According to transition-state theory on r2SCAN+rVV10, the ligand transfer O* + BBr3 → O-BBr2* + Br*, which hands Br to a top Mo atom (originally bonded to 6 O) on clean α-MoO$_3$(010) (surface area of 1.29 nm² per cell) (remark: not checked against measurements; a higher saddle may lie on the way; the saddle covers only a later part of the step; the slab may be too thin) has a log10 of the pseudo-first-order rate constant in s⁻¹ per free site, from the gas at 1 Torr and 150 °C of -1.6, a log10 of the pseudo-first-order rate constant in s⁻¹ per free site, from the gas at 1 Torr and 250 °C of -1.3 and a log10 of the pseudo-first-order rate constant in s⁻¹ per free site, from the gas at 1 Torr and 350 °C of -1.0.
According to transition-state theory on r2SCAN+rVV10, the reaction OH* + BuNH2 → C4H10N* + H2O (BuNH2 = butylamine) on a-SiO$_2$ slab with 4.1 surface OH per nm² (1.45 nm² supercell, gas pressure 10 Pa) (remark: this method missed its lab check on sticking probabilities; a lower path may exist; one patch of a glass that a learned potential made; the slab has a lower form) has a log10 of the net rate per site in s⁻¹ at 150 °C, for this reaction in the absence of competing ones of -6.9, a log10 of the net rate per site in s⁻¹ at 250 °C, for this reaction in the absence of competing ones of -5.0, a log10 of the net rate per site in s⁻¹ at 350 °C, for this reaction in the absence of competing ones of -4.4 and a log10 of the net rate per site in s⁻¹ at 450 °C, for this reaction in the absence of competing ones of -4.0.
According to harmonic transition-state theory on r2SCAN+rVV10//rev-vdW-DF2, the dissociation of cyclo[C(CH$_2$CH$_3$)(SiCl$_3$)CHCHCHCH]* into cyclo[C(CH$_2$CH$_3$)(SiCl$_2$)CHCHCHCH]* and Cl* on the Si-terminated IrSi(011) surface (axes b < a < c) (remark: the same calculation in rev-vdW-DF2 missed its lab check on barriers) has a 200 °C forward rate constant, log10(k/s⁻¹) of -9.0, a 300 °C forward rate constant, log10(k/s⁻¹) of -5.1, a 400 °C forward rate constant, log10(k/s⁻¹) of -2.4, a common logarithm of the rate constant of the back reaction in s⁻¹ per site, at 300 °C and unit coverages of -22.4 and a log10 of the reactive sticking probability at 300 °C of -5.9.
At the r2SCAN+rVV10 level, a surface Ga atom (bonded to 4 O, and to O of the adsorbate; 2.2 Å below the adsorbate-free surface's top heavy atom) beside intact adsorbed RuO4 on bare a-InGaZnO$_4$ (adsorbate coverage of 0.86 per nm²) (remark: one small patch, and a learned potential made the glass) shows a smallest bonded Ga–O distance of 1.82 Å, a longest Ga–O bond length of 1.93 Å and a r(Ga_surf–O_ads) of 2.24 Å.
At the one-shot HSE06 on r2SCAN+rVV10 orbitals and geometries level, an isolated slab of 5 cation layers cleaved from bulk Fm-3m fluorite CeO$_2$ parallel to (111) (double-sided H$_2$O adsorption, 3 per side per 51 Å² cell) (remark: not checked against measurements; sensitive to the arrangement of H; one-shot gaps come out too wide in this compound; the k-mesh can miss a band edge) shows an electron affinity (E$_{vac}$ − bulk E$_C$), higher-E$_{vac}$ face of 2.72 eV and a bulk-referenced electron affinity (lower-vacuum-level side) of 2.30 eV.
At the DFT-HSE06 level, an As vacancy (V$_{\mathrm{As}}$) in ZB gallium monoarsenide (total spin moment of 0 μB in the +1 charge state and 1 μB in the 0 charge state) (remark: one charge is never the lowest (negative U); such barriers missed their lab check, and real ones can be far lower) shows a classical activation energy for electron capture at charge +1, from the CC diagram of 0.00 eV, a Marcus barrier for electron capture in charge state +1 of 0.00 eV, a height of the crossing point above the initial-state minimum in the configuration coordinate diagram, hole capture at q = 0 of 0.63 eV and a Marcus activation energy for hole capture by the defect in charge state 0 of 0.14 eV.
At the r2SCAN ΔSCF on r2SCAN+rVV10 geometries level, a surface Ti atom (bonded to 5 N, and to O of the adsorbate; 0.1 Å above the adsorbate-free surface's top heavy atom; one of 2 alike) beside intact adsorbed O2 on bare, unpassivated (100) TiN (adsorbate coverage of 0.86 per nm²) (remark: its lab check passed, but had no case like this) shows a ΔBE(Ti 2p3/2) vs. the substrate peak of 0.58 eV, a Ti 2p3/2 core-level shift excluding final-state screening, relative to the same line of the substrate of 0.52 eV and a Ti 2p3/2 final-state shift vs. the substrate line of 0.06 eV.
According to rev-vdW-DF2, substitutional Ga at the Al site 4.2 Å below the Al/Ru-terminated RuAl(110) surface (remark: this method missed its lab check on pure metals) has a Ga-on-Al defect formation energy E$_f$ (chemical potentials: gas-phase GaH$_3$ − 3/2 H$_2$ for Ga, elemental solid for Al) of -0.79 eV.
According to r2SCAN+rVV10, the reaction InMe3 → InMe2* + Me* (dissociative adsorption) on bare β-Si3N4(0001) (in-plane supercell area of 1.50 nm²) has a highest occupied level of the slab relative to the vacuum level before the reaction of -6.21 eV and a position of the initial slab's lowest empty electronic state relative to E$_{vac}$ of -3.34 eV.
At the CCSD(T)//ωB97X-D3(BJ) level, the gas-phase dissociative ionization e⁻ + TaO2Cl → TaO2⁺ + Cl + 2 e⁻ (remark: not checked against measurements) shows a thermodynamic threshold energy at 0 K of 13.09 eV.
At the transition-state theory on rev-vdW-DF2//r2SCAN+rVV10 level, trichloro(propyl)silane adsorbed on bare Mo(110) (1.12 nm² cell) (remark: this method missed its lab check on desorption) shows an Arrhenius E$_a$ for molecular desorption at 250 °C of 0.80 eV, a log10(k$_{des}$/s⁻¹) for molecular desorption at 150 °C of 8.0, a log10(k$_{des}$/s⁻¹) for molecular desorption at 250 °C of 9.8, a log10(k$_{des}$/s⁻¹) for molecular desorption at 350 °C of 11.1 and a log10(k$_{des}$/s⁻¹) for molecular desorption at 450 °C of 11.9.
According to r2SCAN+rVV10, one Na atom on defect-free freestanding single-layer 1H-WS$_2$ (remark: not checked against measurements) has a through-sheet diffusion barrier from where the atom lands of 8.87 eV.
At the RPBE ΔSCF on r2SCAN+rVV10 geometries level, a C atom (bonded to H, O and 2 C) of intact adsorbed iPrOH on uncovered (0001) face of ruthenium (adsorbate coverage of 0.99 per nm²) shows a C 1s core-level binding energy (CLBE, Fermi-level reference, aligned to one measured peak) of 286.23 eV.
At the transition-state theory on HSE06-D3(BJ)//r2SCAN+rVV10 level, the reaction [I]* + Hf(NMe2)4 → NMe2* + [I]Hf(NMe2)3 (Hf(NMe2)4 = tetrakis(dimethylamido)hafnium) at a full inhibitor layer of iodoethane (bound by EtI → C2H5* + I*; 1.7 per nm²) on a-HfO$_2$ slab with 6.7 surface OH per nm² (1.19 nm² supercell, gas pressure 10 Pa) (remark: not checked against measurements; crowded by its periodic images; from a constrained structure, not a true saddle; one patch of a glass that a learned potential made; the constraint may raise the top; with estimated vibrations) shows a log10[k(250 °C)/s⁻¹] for the adsorbed precursor state reacting of 8.2.
At the RPBE//rev-vdW-DF2 level, the reaction AlH(CH3)2F* → Al(CH3)2F* + H* on Al/Ir-terminated IrAl(110) (remark: this method puts whole depositions too far uphill; a bond is so stretched that an adsorbate may be little more than its pieces) shows a ΔE$_{rxn}$ (species adsorbed separately) of -0.09 eV.
At the scalar-relativistic r2SCAN level, a free pair of neutral nitrogen and krypton atoms (lowest-lying electronic state obtained) shows a highest occupied molecular orbital energy at a separation of 0.9 Å of -3.87 eV, a highest occupied molecular orbital energy at a separation of 1 Å of -3.98 eV, a highest occupied molecular orbital energy at a separation of 1.1 Å of -4.13 eV, a highest occupied molecular orbital energy at a separation of 1.2 Å of -4.25 eV, a highest occupied molecular orbital energy at a separation of 1.3 Å of -4.35 eV and a highest occupied molecular orbital energy at a separation of 1.4 Å of -4.42 eV.
According to DFT-HSE06, t-Hf$_{0.5}$Zr$_{0.5}$O$_2$:Gd (P42/nmc) with 6.25% Gd on the cation sublattice and 1.56% charge-compensating V_O on the O sublattice (fully relaxed Hf$_{15}$Zr$_{15}$Gd$_2$O$_{63}$ supercell, one special quasi-random structure) (remark: not checked against measurements; the tetragonal cell is distorted, and is tetragonal only on average; 4f levels left out) has a theoretical electronic band gap (counting any defect levels) of 5.70 eV.
At the r2SCAN+rVV10 level, the etch step (*Si)SiHCl2 → *SiH + SiCl2(g) (SiCl2 leaving) on H/Si(111) at a coverage of one H on every top-layer Si atom (simulation cell of 1.15 nm²) shows a length of the new silicon–hydrogen bond in the reaction product of 1.50 Å.
At the DD-PBE0 level, (H$_2$)_i in amorphous In–Ga–Zn–O (In:Ga:Zn = 1:1:2) (remark: a learned potential made the glass; not checked against measurements) shows a site-to-site standard deviation of the lowest barrier for splitting H$_2$ into one metal-bonded hydrogen and a hydroxyl group in a single hop (sites beside voids, charge 0) of 0.07 eV and a standard deviation of the lowest single-hop H$_2$ migration barrier over void-adjacent sites in charge state 0 of 0.44 eV.
At the rev-vdW-DF2 level, solid Ga(C9H21Sb)(tBu)3 (C9H21Sb has SMILES C[CH](C)[Sb]([CH](C)C)[CH](C)C) (molecular crystal, space group P21/c, 4 formula units per primitive cell) shows a density of 1.355 g/cm^3 and a lattice parameter (unique axis) of 8.984 Å.
According to r2SCAN+rVV10, Pt-site vacancy in a freestanding monolayer of the 1T polytype of PtSe$_2$ has a favoured charge state q for E$_F$ in the middle of the gap of 0.00 e.
At the r2SCAN+rVV10 level, one Zr atom on suspended graphene bearing a triple-vacancy defect (adatom at its adsorption site, supercell with 69 sheet atoms) shows a work function on the side with the atom of 4.20 eV.
At the optB88-vdW//rev-vdW-DF2 level, the step ZnF(ad) + H(ad) → HF(ad) + Zn(ad) on the Ir (111) facet (remark: the same calculation in rev-vdW-DF2 missed its lab check; the saddle is only one stage's, and another may be higher; DFT didn't follow the whole path; the top lies below the separated reactants or products) shows an activation barrier with respect to the separately adsorbed reactants of 0.79 eV.
At the r2SCAN+rVV10 with PBEsol's Born charges and ε∞ level, (Er, Ta) co-doped rutile TiO$_2$ with 1 Er and 1 Ta on Ti sites in 8 formula units (Cm symmetry, lowest in energy of the configurations tested, zero-stress cell, axes as in ideal rutile (a ≤ b), single domain at constant strain and 0 K) (remark: this method missed its lab check; the cell is polar, so this may be a frozen ferroelectric's response; undoped rutile TiO2 comes out much too soft) shows a dielectric constant along b between fields of ±1 MV/cm of 135, an induced polarization ΔP$_b$ at 1 MV/cm (E ∥ b, polarity with the weaker response) of 11.43 μC/cm2, an energy-storage density W at E = 1 MV/cm (E ∥ b, stiffer polarity) of 4.81 J/cm³, an induced polarisation along the b axis at 1 MV/cm (softer polarity) of 12.27 μC/cm2 and a stored energy density at 1 MV/cm along the b axis for the softer field polarity of 5.71 J/cm³.